DFT results

| crystal | symmetry | theory | remark | magnetization M [μB per atom] |
|---|---|---|---|---|
| Pb5O2F6 | P1 | DFT-PBE | - | 0.00 |
| scheelite-type LiBiF4 | - | DFT-HSE06 | - | 0.00 |
| MnNiPbBi | P3m1 | r2SCAN+rVV10 | - | 0.00 |
| Ba2LaInO5 | P-42m | DFT-r2SCAN | - | 0.00 |
| PbTiO3 | Fd-3m | DFT-r2SCAN | - | 0.00 |
| Ca6Ni2Sn | Immm | DFT-r2SCAN | - | 0.00 |
| U5Ru6Ge6 | Im-3m | DFT-PBE | - | 0.49 |
| Tl4Ti3F13 | I-4m2 | r2SCAN+U | the magnetic order is undecided | 0.15 |